Crystal, Space group, Functional, Hole mass (harmonic mean over directions) [m_e]
M'-YTaO4, P2/c, GGA-PBE, 2.071